Computed values

Ba2Ag3AlSn4 [P-4m2], (001) surface, ending in Ag over 2 Sn
functional: r²SCAN
work function: 4.02 eV

ThCr2B6 [Immm], (011) surface, ending in CrB over B
functional: r²SCAN
work function: 4.44 eV

ZrIn3 [I4/mmm, No. 139], (1 0 1) slab, In-terminated, with In and Zr beneath
functional: r²SCAN
work function: 4.17 eV

FeGaAl [Pmmm, No. 47], (0 1 0) slab, terminated by a half-occupied layer of Ga, with FeAl beneath
functional: r²SCAN
work function: 4.77 eV

HfZrZn6 [P-6m2], (10-10) surface, ending in 2 Zn over Zn and Zr
functional: r²SCAN
work function: 4.39 eV

SrMg4Ag2 [P42/mnm], (110) surface, ending in Sr2Ag2 over 2 Mg
functional: r²SCAN
work function: 2.80 eV

La2Rh3Ir [R-3m, No. 166], (01-12) slab, terminated by a half-occupied layer of La, with 2 Rh beneath
functional: r²SCAN
work function: 3.33 eV

Mg6CrVO8 [P4/mmm, No. 123], (1 0 1) slab, Mg2O2-terminated, with MgCrO2 beneath
functional: r²SCAN
work function: 2.34 eV

LaMg4Cu [P-62m, No. 189], (0001) slab, LaMgCu-terminated, with 3 Mg beneath
functional: r²SCAN
work function: 3.09 eV

BeCdSn2As4 [I-4, No. 82], (1 0 1) slab, terminated by a half-occupied layer of Cd, with As beneath
functional: r2SCAN+rVV10
work function: 4.80 eV

CsCl-type OsAl, (1 0 0) slab, Os-terminated, with Al beneath
functional: r²SCAN
work function: 5.31 eV

W10O29 [P2/m, No. 10], (1 0 0) slab, O-terminated, with WO, O, O and O beneath
functional: r²SCAN
work function: 5.96 eV

Rh8Zn5B4 [Cmmm], (010) surface, ending in 3 Zn over 2 Rh
functional: r²SCAN
work function: 3.84 eV

ordered Zr0.5Ti1.5Cu [P4mm, No. 99], (1 0 1) slab, terminated by a half-occupied layer of Cu, with Cu and ZrTi beneath
functional: r²SCAN
work function: 3.94 eV

Rb3Au3Sb2 [R-3m, No. 166], (01-12) slab, terminated by a half-occupied layer of RbAu, with Rb beneath
functional: r2SCAN+rVV10
work function: 2.54 eV

Y4RhIr2 [R-3m, No. 166], (01-12) slab, terminated by a half-occupied layer of Rh, with 2 Y beneath
functional: r²SCAN
work function: 2.91 eV

MgRu2O6 [P321, No. 150], (10-11) slab, terminated by RuO2 (out of RuO3), with 3 O beneath
functional: r²SCAN
work function: 6.13 eV

PtTi4S8 [C2/m], (001) surface, ending in 2 S over PtTi2
functional: r²SCAN
work function: 5.21 eV

chromium germanium carbide MAX phase, (0001) slab, Cr-terminated, with C beneath
functional: r²SCAN
work function: 4.24 eV

β-zirconium, (3 1 0) slab, terminated by a half-occupied layer of Zr, with Zr beneath
functional: r²SCAN
work function: 3.40 eV
measured: Zr (β (bcc), Im-3m): work function 4 eV (polycrystal)

Nb6InSb [Pm-3, No. 200], (1 1 0) slab, terminated by 2 Nb, with 2 Nb and 2 Nb beneath
functional: r²SCAN
work function: 3.61 eV

La2NiSb [Pnma, No. 62], (1 0 0) slab, Ni-terminated, with La beneath
functional: r2SCAN+rVV10
work function: 2.43 eV

B20 RuGe [P2_13, No. 198], (1 1 0) slab, Ge-terminated, with RuGe beneath
functional: r²SCAN
work function: 5.04 eV

Cu3AsSe4 [I-42m, No. 121], (0 0 1) slab, terminated by a half-occupied layer of Cu, with 2 Se beneath
functional: r²SCAN
work function: 4.93 eV

La3Se4 [I-43d, No. 220], (1 0 0) slab, La-terminated, with 2 Se beneath
functional: r2SCAN+rVV10
work function: 2.39 eV

EuPt4In [F-43m, No. 216], (1 1 0) slab, terminated by 2 Pt, with EuPt2In beneath
functional: r²SCAN
work function: 4.35 eV

LaVOSe2 [C2/m, No. 12], (1 0 0) slab, Se-terminated, with Se and 2 V beneath
functional: r²SCAN
work function: 5.33 eV

Sr4Ti4O11 [Amm2, No. 38], (0 1 1) slab, terminated by a half-occupied layer of O, with a half-occupied layer of O and Sr2Ti2O2 beneath
functional: r²SCAN
work function: 3.31 eV

CaHg2 [P6/mmm, No. 191], (0001) slab, Ca-terminated, with 2 Hg beneath
functional: r²SCAN
work function: 2.39 eV

AgIn3Sb2Te2 [P-4m2, No. 115], (1 0 1) slab, Ag-terminated, with Te beneath
functional: r2SCAN+rVV10
work function: 4.82 eV

Ca3Zn4In2 [C2/m, No. 12], (2 0 -1) slab, Zn-terminated, with Zn beneath
functional: r²SCAN
work function: 3.01 eV

Y2Mn2B2C [C2/m, No. 12], (0 0 1) slab, Y-terminated, with B beneath
functional: r²SCAN
work function: 2.85 eV